DFT results

r2SCAN gives Nb substituting for Ta in TaW6Mo (P4/mmm) (1 in 4) a substitutional energy of 0.14 eV.
r2SCAN+rVV10 predicts that CuMo (110) (P4/mmm) (7.2 Å film) (remark: doubtful: it includes the strain energy of another functional's geometry) has a surface energy per unit area of 2.59 J m⁻².